DFT results

PBEsol gives defect chalcopyrite CdGa₂S₄ (under uniaxial strain of -3% in the [100] direction) a strain energy per atom of 2.415 meV/atom and a uniaxial stress σ (positive in tension) of -1.060 GPa.

rigid-ion Morse (force field) predicts that cubic perovskite BaZrO₃ (under uniaxial strain of +1.6% in the [111] direction) has a strain energy per atom of 2.512 meV/atom and a uniaxial stress σ (positive in tension) of 3.416 GPa.

PBE gives Al₄B₃P₇ in Cm (under biaxial strain of +1% in the (001) plane) a strain energy per atom of 2.239 meV/atom and a half-trace of the in-plane stress tensor (compression negative) of 2.191 GPa.

PET-OMat-S (machine-learned potential) gives Zr₄CAs₄ in I4/mmm (under biaxial strain of -1.2% in the (001) plane) a strain energy per atom of 3.037 meV/atom and a half-trace of the in-plane stress tensor (compression negative) of -1.528 GPa.

PET-MAD-S 1.6+D3(BJ) (machine-learned potential) predicts that InGaS₂ in P6₃mc (under biaxial strain of -1.5% in the (0001) plane) has a strain energy per atom of 4.081 meV/atom and a half-trace of the in-plane stress tensor (compression negative) of -1.904 GPa.

PBE predicts that W₃Mo₂ in C2/m (biaxially strained by +2% in the (010) plane, cell otherwise fixed) (remark: doubtful) has a strain energy per atom of 24.15 meV/atom.

r2SCAN predicts that α-WO₃ in P4/nmm (biaxially strained by +1.6% in the (001) plane, cell otherwise fixed) has a strain energy per atom of 11.64 meV/atom and a half-trace of the in-plane stress tensor (compression negative) of 8.582 GPa.

PBE predicts that Li₂AgSb in Cmcm (under biaxial strain of +1.6% in the (001) plane) has a strain energy per atom of 1.716 meV/atom and a half-trace of the in-plane stress tensor (compression negative) of 0.887 GPa.

SevenNet-0 (machine-learned potential) gives Ti₂AlN MAX phase (under biaxial strain of -1% in the (10-10) plane) a strain energy per atom of 1.855 meV/atom and a half-trace of the in-plane stress tensor (compression negative) of -2.263 GPa.

MACE-MPA-0 (machine-learned potential) predicts that hexagonal Pt₂Si (under uniaxial strain of +1.5% in the [1-100] direction) has a strain energy per atom of 0.059 meV/atom and a uniaxial stress σ (positive in tension) of 0.233 GPa.

PBE predicts that Ca₂ZnO₃ in Immm (under biaxial strain of +1.2% in the (001) plane) has a strain energy per atom of 2.534 meV/atom and a half-trace of the in-plane stress tensor (compression negative) of 2.794 GPa.

GFN1-xTB (tight binding) predicts that GeSi₇ in Amm2 (ε = +1% along [001], all other strain components zero) has a strain energy per atom of 0.842 meV/atom and a uniaxial stress σ (positive in tension) of 1.217 GPa.

PET-OMat-S (machine-learned potential) predicts that BaSrHf2O6 in P4/mmm (-2% biaxial strain in the (100) plane) has a strain energy per atom of 13.89 meV/atom and a half-trace of the in-plane stress tensor (compression negative) of -8.042 GPa.

PBEsol predicts that 10H-SiC in P3m1 (under biaxial strain of +2.4% in the (0001) plane) has a strain energy per atom of 21.01 meV/atom and a half-trace of the in-plane stress tensor (compression negative) of 12.96 GPa.

MACE-MPA-0 (machine-learned potential) gives strontiofluorite (SrF₂) (under biaxial strain of +0.5% in the (001) plane) a strain energy per atom of 0.350 meV/atom and a half-trace of the in-plane stress tensor (compression negative) of 0.655 GPa.

MACE-MPA-0 (machine-learned potential) predicts that Mo₁₂Pt₂AgAl in P2/m (under biaxial strain of -2% in the (010) plane) has a strain energy per atom of 19.38 meV/atom and a half-trace of the in-plane stress tensor (compression negative) of -10.33 GPa.